DFT results

MgGaSiAs3 (C2221) by HSE → theoretical direct band gap 1.71 eV
Al2TeO6 (P-31m) by HSE → theoretical direct band gap 3.60 eV
Os2GeSi2 (Pbcn) by HSE → theoretical direct band gap 1.64 eV
Mg5Hf2N6 (C222) by HSE → theoretical direct band gap 3.65 eV, density 5.43 g cm⁻³
ScInSe2 (R-3m) by HSE → theoretical direct band gap 1.61 eV, theoretical E_g^SOC 0.51 eV, density 5.15 g cm⁻³, energy above the convex hull of competing phases 42 meV/atom
ZnIn2GeP4 (I-42m) by HSE → theoretical direct band gap 1.69 eV, theoretical E_g^SOC 1.65 eV
TaV3O7 (P1) by r2SCAN+U → theoretical direct band gap 1.06 eV
RbBa2SiO4F (I4/mcm) by HSE → theoretical direct band gap 6.24 eV
NaCaTiTaO6 (P21) by HSE → theoretical direct band gap 4.34 eV, theoretical E_g^SOC 4.27 eV
Cs3MoO4 (P-1) by r2SCAN+U → theoretical direct band gap 1.39 eV, theoretical E_g^SOC 1.30 eV
Be6GeO8 (I-42m) by HSE → theoretical direct band gap 6.88 eV
elpasolite Cs2NaScF6 (Fm-3m) by r²SCAN → theoretical direct band gap 7.68 eV
LuTiTaO6 (Pnc2) by HSE → theoretical direct band gap 5.27 eV, density 8.01 g cm⁻³, energy above the convex hull of competing phases 4 meV/atom
ScMo2O6N (Pa-3) by r²SCAN → theoretical direct band gap 3.05 eV
SrMnO2 (R-3m) by r2SCAN+U → theoretical direct band gap 2.90 eV
WSiP3 (P63/mmc) by HSE → theoretical direct band gap 0.89 eV